According to r²SCAN, the Pb_Tl defect in Cl6CsHgTl (P312) (sublattice concentration 1/6) has a lattice constant a of 6.894 Å, a unit-cell edge length c of 7.796 Å, a ⟨d⟩ from the doped site to its 6 NNs of 2.721 Å and a volumetric strain based on volume per atom of 0.554 %.
At the r²SCAN level, Ni3PtSi4Zr2 (P-4m2) shows a lattice constant a of 3.888 Å and a unit-cell edge length c of 9.336 Å.